Simulation summary

According to HSE06 on r2SCAN geometries, an O atom (bonded to 1 In and 2 Ga; to 1 In and 3 Ga without the defect; 2.06 Å from the defect) at an O vacancy holding two H (charge 0; as two H on metals; the missing O was bonded to 2 Ga and 1 Zn; nearest metals Ga at 1.9 Å, Zn at 2.1 Å, Ga at 2.5 Å, Ga at 3.1 Å and Zn at 3.4 Å) in amorphous InGaZnO4 (remark: such values missed their lab check; a learned potential made the glass; the sign means little, as η is near 1) has a NQCC C_Q for ¹⁷O of 3.86 MHz.
At the r2SCAN+rVV10 level, the band of the O-H stretch of hydrogen-bonded OH bonded to Si (5 modes per cell) on α-quartz SiO2(10-10) with 7.6 vicinal silanols per nm² (1.3 nm² cell) (remark: such values missed their lab check in r2SCAN+rVV10; rough for a hydrogen-bonded group) shows an anharmonic frequency (Morse estimate) of 3145 cm^-1.